Simulation summary

MACE-MPA-0 (machine-learned potential) run on Mg3CdTa2Pd18 (I4mm) finished: energy of formation = -0.49 eV per atom
PET-MAD-S 1.6 (machine-learned potential) run on Mo6Ta2Ti (P-31m) finished: lowest optical phonon at the zone centre (negative if imaginary) = 100.1 cm⁻¹
HSE06+D3 run on Sn2TiZr2Se10 (C2/m), free-standing 2D crystal, 2 layers finished: electron affinity = 5.31 eV
DFT-r2SCAN run on ilmenite SnZnO3(0001) surface, 18.7 Å film finished: ionization potential = 7.04 eV